Within r²SCAN, Na3Sr2F7 (space group I4/mmm, tetragonal) is found to have a mean electron mass of 0.75 m_e.

Co2Te3O8 (space group C2/c, monoclinic) was studied in r2SCAN+U, where its mean electron mass equals 2.60 m_e.

Al2PuCmO6 (space group Cm, monoclinic) was studied in r²SCAN, where its mean electron mass equals 6.60 m_e.

Within r2SCAN+rVV10, BaSrGeSe4 (space group P21/m) is found to have a mean electron mass of 0.87 m_e.

Within r2SCAN+rVV10, AgHgSbSe2 (space group P2_1/m, monoclinic) is found to have a mean electron mass of 0.30 m_e.

Within r2SCAN+rVV10, C8H16N6S2 (space group C2/c, monoclinic) is found to have a mean electron mass of 2.40 m_e.

RbMnScSe3 (space group Cmcm, orthorhombic) was studied in r2SCAN+rVV10, where its mean electron mass equals 1.60 m_e.

Within r2SCAN+U+rVV10, NH4Ni(HCO2)Cl2 (space group C2/c) is found to have a mean electron mass of 5.50 m_e.

Within r²SCAN, TaIrCuAl (space group F-43m) is found to have a mean electron mass of 0.37 m_e.

Within r²SCAN, Li8Be5(BO3)6 (space group P-1) is found to have a mean electron mass of 0.68 m_e.

TlAtO3 (space group R3m, rhombohedral) was studied in r²SCAN, where its mean electron mass equals 0.39 m_e.

Within r2SCAN+U, Ba2LaCu2CoO7 (space group Pmmm) is found to have a mean electron mass of 0.62 m_e.

Rb4Mg3H10 (space group Cmce) was studied in r²SCAN, where its mean electron mass equals 0.57 m_e.

Within r2SCAN+rVV10, KBiSe2 (space group R-3m) is found to have a mean electron mass of 0.22 m_e.

zinc metagermanate (space group C2/c, monoclinic) was studied in r²SCAN, where its mean electron mass equals 0.30 m_e.

Within r2SCAN+rVV10, C8H9NO2S (space group P-1, triclinic) is found to have a mean electron mass of 3.60 m_e.